r2SCAN + T-matrix and Boltzmann transport run on GaSb, Fe-on-Ga substitution, defect charge -1, spin moment 4 μ_B, concentration 1·10²⁰ cm⁻³, neglecting scattering by free electrons and holes (remark: this method missed its lab check on dopants that give free carriers; the defect's scattering is probably a little low; leaves out scattering by the defect's spin or reorientation) finished: defect contribution to the mean phonon scattering rate at 0.5 THz = 0.10 ns⁻¹, defect contribution to the mean phonon scattering rate at 1 THz = 2.5 ns⁻¹, defect contribution to the mean phonon scattering rate at 1.5 THz = 22 ns⁻¹, defect contribution to the mean phonon scattering rate at 2 THz = 26 ns⁻¹, defect contribution to the mean phonon scattering rate at 3 THz = 2.6 ns⁻¹
r2SCAN + T-matrix and Boltzmann transport run on ZnInGaO4 [R3m], B-on-In substitution, ordered host, q = 0, B relaxes off-site to an interstitial-like position next to a vacancy, n_def = 1 × 10²⁰ cm⁻³ (remark: this method missed its lab check; the real, disordered material conducts heat much less well) finished: defect contribution to the mean phonon scattering rate at 1.5 THz = 11 ns⁻¹
HSE06 (partly with r2SCAN force constants) + T-matrix and Boltzmann transport run on β-Ga2O3, Cd-on-Ga substitution, octahedrally coordinated Ga site, q = -1, defect density 1e20 cm⁻³, without phonon-carrier scattering (remark: the same calculation in r2SCAN missed its lab check on dopants that give free carriers; the defect's scattering is probably a little low; the longest shear waves are probably too slow) finished: defect contribution to the mean phonon scattering rate at 1 THz = 0.23 ns⁻¹
r2SCAN + T-matrix and Boltzmann transport run on zinc blende BP [F-43m], F-on-P substitution, defect charge -1, spin moment 1 μ_B, off-site F configuration, n_def = 1×10²⁰ cm⁻³, scattering by free carriers excluded (remark: this method missed its lab check on dopants that give free carriers; leaves out scattering by the defect's spin or reorientation) finished: defect contribution to the mean phonon scattering rate at 1.5 THz = 0.20 ns⁻¹, defect contribution to the mean phonon scattering rate at 2 THz = 0.65 ns⁻¹, defect contribution to the mean phonon scattering rate at 3 THz = 3.9 ns⁻¹, defect contribution to the mean phonon scattering rate at 4 THz = 26 ns⁻¹, defect contribution to the mean phonon scattering rate at 6 THz = 110 ns⁻¹, defect contribution to the mean phonon scattering rate at 8 THz = 140 ns⁻¹
r2SCAN + T-matrix and Boltzmann transport run on diamond cubic Si [Fd-3m], Mo on Si's site, charge -1, 1 unpaired electron, no free-carrier scattering, 1e20 defects/cm³ (remark: this method missed its lab check on dopants that give free carriers; leaves out scattering by the defect's spin or reorientation; sensitive to a small gap between the defect's levels) finished: defect contribution to the mean phonon scattering rate at 1 THz = 0.32 ns⁻¹, defect contribution to the mean phonon scattering rate at 1.5 THz = 2.1 ns⁻¹, defect contribution to the mean phonon scattering rate at 2 THz = 15 ns⁻¹, defect contribution to the mean phonon scattering rate at 3 THz = 160 ns⁻¹, defect contribution to the mean phonon scattering rate at 4 THz = 140 ns⁻¹, defect contribution to the mean phonon scattering rate at 6 THz = 110 ns⁻¹
r2SCAN + T-matrix and Boltzmann transport run on InP, Na interstitial defect, net charge +1 per defect, number density 1 x 10^20/cm^3, scattering by free charge carriers excluded (remark: this method missed its lab check on dopants that give free carriers; the defect's scattering is probably a little low) finished: defect contribution to the mean phonon scattering rate at 0.5 THz = 0.020 ns⁻¹, defect contribution to the mean phonon scattering rate at 1 THz = 0.61 ns⁻¹, defect contribution to the mean phonon scattering rate at 1.5 THz = 7.6 ns⁻¹, defect contribution to the mean phonon scattering rate at 2 THz = 46 ns⁻¹, defect contribution to the mean phonon scattering rate at 3 THz = 98 ns⁻¹
r2SCAN + T-matrix and Boltzmann transport run on zinc-blende GeSi [F-43m], Au on Ge's site, ordered model, charge +1, no free-carrier scattering, 1e20 defects/cm³ (remark: this method missed its lab check on dopants that give free carriers; rough, as its electronic state depends on the k-points; the real, disordered material conducts heat much less well) finished: defect contribution to the mean phonon scattering rate at 0.5 THz = 1.3 ns⁻¹, defect contribution to the mean phonon scattering rate at 1 THz = 130 ns⁻¹, defect contribution to the mean phonon scattering rate at 1.5 THz = 190 ns⁻¹, defect contribution to the mean phonon scattering rate at 2 THz = 220 ns⁻¹, defect contribution to the mean phonon scattering rate at 3 THz = 110 ns⁻¹, defect contribution to the mean phonon scattering rate at 4 THz = 96 ns⁻¹
PBEsol (partly with r2SCAN force constants) + T-matrix and Boltzmann transport run on ZnSe, P-on-Se substitution, net charge -1 per defect, number density 1 x 10^20/cm^3, scattering by free charge carriers excluded (remark: the same calculation in r2SCAN missed its lab check on dopants that give free carriers; the defect's scattering is probably a little low) finished: defect contribution to the mean phonon scattering rate at 0.5 THz = 0.013 ns⁻¹, defect contribution to the mean phonon scattering rate at 1 THz = 0.29 ns⁻¹, defect contribution to the mean phonon scattering rate at 1.5 THz = 2.6 ns⁻¹, defect contribution to the mean phonon scattering rate at 2 THz = 24 ns⁻¹, defect contribution to the mean phonon scattering rate at 3 THz = 43 ns⁻¹
HSE06 (partly with r2SCAN force constants) + T-matrix and Boltzmann transport run on 3C-SiC [F-43m], Y on Si's site, charge +1, 2 unpaired electrons, no free-carrier scattering, 1e20 defects/cm³ (remark: the same calculation in r2SCAN missed its lab check on dopants that give free carriers; the defect's scattering is probably a little low; leaves out scattering by the defect's spin or reorientation; from a small supercell, whose images affect the defect strongly) finished: defect contribution to the mean phonon scattering rate at 2 THz = 3.6 ns⁻¹, defect contribution to the mean phonon scattering rate at 3 THz = 270 ns⁻¹, defect contribution to the mean phonon scattering rate at 4 THz = 520 ns⁻¹, defect contribution to the mean phonon scattering rate at 6 THz = 75 ns⁻¹, defect contribution to the mean phonon scattering rate at 8 THz = 110 ns⁻¹, defect contribution to the mean phonon scattering rate at 12 THz = 110 ns⁻¹
r2SCAN + T-matrix and Boltzmann transport run on BN [F-43m], interstitial Zn, neutral, 1e20 defects/cm³ (remark: this method missed its lab check) finished: defect contribution to the mean phonon scattering rate at 3 THz = 3.7 ns⁻¹, defect contribution to the mean phonon scattering rate at 4 THz = 20 ns⁻¹, defect contribution to the mean phonon scattering rate at 6 THz = 690 ns⁻¹, defect contribution to the mean phonon scattering rate at 8 THz = 370 ns⁻¹, defect contribution to the mean phonon scattering rate at 12 THz = 210 ns⁻¹, defect contribution to the mean phonon scattering rate at 16 THz = 220 ns⁻¹
HSE06 (partly with r2SCAN force constants) + T-matrix and Boltzmann transport run on alpha-Al2O3 [R-3c], Ni interstitial defect, neutral, defect concentration 1 × 10²⁰ cm⁻³ (remark: the same calculation in r2SCAN missed its lab check) finished: defect contribution to the mean phonon scattering rate at 2 THz = 100 ns⁻¹, defect contribution to the mean phonon scattering rate at 3 THz = 25 ns⁻¹, defect contribution to the mean phonon scattering rate at 4 THz = 130 ns⁻¹, defect contribution to the mean phonon scattering rate at 6 THz = 140 ns⁻¹, defect contribution to the mean phonon scattering rate at 8 THz = 140 ns⁻¹, defect contribution to the mean phonon scattering rate at 12 THz = 170 ns⁻¹
HSE06 (partly with r2SCAN force constants) + T-matrix and Boltzmann transport run on ZnO, Fe interstitial defect, defect charge +3, spin moment 5 μ_B, concentration 1·10²⁰ cm⁻³, neglecting scattering by free electrons and holes (remark: the same calculation in r2SCAN missed its lab check on dopants that give free carriers; the defect's scattering is probably a little low; leaves out scattering by the defect's spin or reorientation) finished: defect contribution to the mean phonon scattering rate at 1.5 THz = 80 ns⁻¹, defect contribution to the mean phonon scattering rate at 2 THz = 130 ns⁻¹, defect contribution to the mean phonon scattering rate at 3 THz = 120 ns⁻¹, defect contribution to the mean phonon scattering rate at 4 THz = 150 ns⁻¹
HSE06 (partly with r2SCAN force constants) + T-matrix and Boltzmann transport run on GaAs, Pt interstitial defect, neutral, defect concentration 1 × 10²⁰ cm⁻³ (remark: the same calculation in r2SCAN missed its lab check; rough, as an atom is too loosely held to be harmonic) finished: defect contribution to the mean phonon scattering rate at 0.5 THz = 0.49 ns⁻¹, defect contribution to the mean phonon scattering rate at 1 THz = 27 ns⁻¹, defect contribution to the mean phonon scattering rate at 1.5 THz = 38 ns⁻¹, defect contribution to the mean phonon scattering rate at 2 THz = 66 ns⁻¹, defect contribution to the mean phonon scattering rate at 3 THz = 94 ns⁻¹, defect contribution to the mean phonon scattering rate at 4 THz = 57 ns⁻¹
PBEsol (partly with r2SCAN force constants) + T-matrix and Boltzmann transport run on diamond (C), Zn substitutional, neutral charge state, spin moment 2 μ_B, defect density 1×10²⁰ cm⁻³ (remark: the same calculation in r2SCAN missed its lab check; leaves out scattering by the defect's spin or reorientation; rough, as its spin state depends on the k-points) finished: defect contribution to the mean phonon scattering rate at 4 THz = 610 ns⁻¹, defect contribution to the mean phonon scattering rate at 6 THz = 66 ns⁻¹, defect contribution to the mean phonon scattering rate at 8 THz = 360 ns⁻¹, defect contribution to the mean phonon scattering rate at 12 THz = 270 ns⁻¹, defect contribution to the mean phonon scattering rate at 16 THz = 160 ns⁻¹, defect contribution to the mean phonon scattering rate at 24 THz = 130 ns⁻¹